Simulation summary

According to HSE, H3ISi [Cmc2_1] has a calculated bandgap of 5.03 eV.